Simulation summary

rev-vdW-DF2 gives ordered MoVS0.5Te3.5 [P3m1, no. 156] (uniaxial ε_[0001] = +1%, ε⊥ = 0) a net magnetization of 0.13 μ_B/atom.
DFT-r2SCAN predicts that Pt3Pd5 [I-4m2, no. 119] has a mean atomic volume of 15.1 Å3/atom.
MS-B86bl predicts that ZrCuGe2 [P4/nmm, no. 129] has a theoretical energy band gap of 0.00 eV.
vdW-DF-cx gives SrCuO2 [Cmmm] a density of states N(E) averaged over approximately EF ± 0.2 eV of 0.528 states/eV per atom.